Crystal; Case; Functional; Remark; Electron affinity (from the bulk band edge, face with the higher vacuum level) [eV]; Electron affinity (from the bulk band edge, face with the lower vacuum level) [eV]
a free-standing (100) film of 8 cation layers cut from tetragonal (P42/nmc) Hf0.5Zr0.5O2; indexed on a 3.6 × 3.6 × 5.2 Å cell, Hf and Zr in alternate planes, with 3 HF taken up on each face per 37 Å² cell; one-shot HSE06 on r²SCAN+rVV10 orbitals and geometries; "not checked against measurements; it may have no barrier to the lower form; sensitive to the arrangement of H; only metastable; the k-mesh can miss a band edge"; 2.58; 2.07